According to vdW-DF2, ZrCl4 on an otherwise clean Ta(110) surface (associative (non-dissociative) adsorption at 0.81 nm⁻²) (remark: partly dissociated, with a bond stretched by over 18%) has a length of the shortest adsorbate-to-surface Zr-Ta bond of 2.65 Å.